| crystal | case | functional | remark | shortest bond from adsorbate Si to surface Cu [Å] |
|---|---|---|---|---|
| Si3H8 adsorbed on bare Cu(111) | coverage 1.14 per nm², intact | rev-vdW-DF2 | partly dissociated, with a bond stretched by over 18% | 2.30 |